Formula & Space group & Functional & Remark & Hole mass (harmonic mean over directions) [m_e] \\
\hline
ScCsSe2O8 & P-3m1 & hybrid DFT (HSE06) & doubtful & 2.812 \\